Simulation summary

## SrO2 [Cmcm]
HSE06 results
calculated widest band gap in the vicinity of the Fermi level: 4.405 eV
calculated HOMO-LUMO energy gap ΔEHL: 4.405 eV

## Pb2HfTiO6 [Cm], neutral O vacancy (site 4 of 4), 30-atom cell
HSE06 results
remark: doubtful
calculated widest band gap in the vicinity of the Fermi level: 1.636 eV